DFT results

HSE06 run on C on Si's site near the interface of nitrided SiO2 on the polar faces of 4H-SiC, nitrided SiO2/4H-SiC(000-1) interface 2 (C face), 1.9 Å into the a-SiO2, site coordinated by 4 O (remark: one site in one model; this method missed its lab check) finished: transition level above valence band of amorphous SiO2 (+1/0) = 2.84 eV, transition level below conduction band of amorphous SiO2 (+1/0) = 4.64 eV
HSE06 run on interstitial-type O defect near the interface of an orthorhombic HfO2(100) layer on non-crystalline SiO2, 0.1 Å into the orthorhombic HfO2 from interface 1, bonded to 1 Hf + 1 O at charge +1, bonded to 1 Hf + 1 Si at charge -2 (remark: one site in one model; this method missed its lab check) finished: transition level above valence band of amorphous SiO2 (0/-2) = 2.73 eV, transition level below conduction band of amorphous SiO2 (0/-2) = 4.74 eV
HSE06 run on interstitial H in the near-interface region of the SiO2/GaN(1-100) system, within amorphous SiO2, 2.9 Å off interface 2, attached to 1 O in charge state q = +1, to 2 Ga in charge state q = -1 (remark: one site in one model; one charge is only metastable; its depth differs with its charge; this method missed its lab check) finished: transition level above valence band of amorphous SiO2 (+1/-1) = 4.84 eV, transition level below conduction band of amorphous SiO2 (+1/-1) = 2.63 eV
HSE06 run on interstitial-type O defect near the interface of an orthorhombic Hf0.5Zr0.5O2(100) layer on non-crystalline SiO2, 0.5 Å from interface 2 on the a-SiO2 side, q = 0: 1 O + 1 Zr neighbours, q = -2: 1 Hf + 1 Si + 1 Zr neighbours (remark: one site in one model; a metastable level; the defect moves or rebonds away from this site; this method missed its lab check) finished: transition level above valence band of amorphous SiO2 (-1/-2) = 2.08 eV, transition level below conduction band of amorphous SiO2 (-1/-2) = 5.39 eV
HSE06 run on H interstitial near the SiO2–Si(111) interface, 5.2 Å inside a-SiO2 from interface 1, H coordination number 1 (q = +1) and 1 (q = -1) (remark: one site in one model; its rebonding leaves an atom further out short of a bond; the defect moves or rebonds away from this site; this method missed its lab check) finished: transition level above valence band of amorphous SiO2 (0/-1) = 4.52 eV, transition level below conduction band of amorphous SiO2 (0/-1) = 2.95 eV
HSE06 run on silicon vacancy (V_Si) near the interface of SiO2 with (110)-oriented Si0.75Ge0.25 coherently strained to silicon, interface 1, 8.7 Å into Si0.75Ge0.25, 4×Si coordination (remark: one site in one model; a nearby site is lower; a lower state of another sort isn't counted; this method missed its lab check) finished: transition level above valence band of amorphous SiO2 (-1/-2) = 4.41 eV, transition level below conduction band of amorphous SiO2 (-1/-2) = 3.06 eV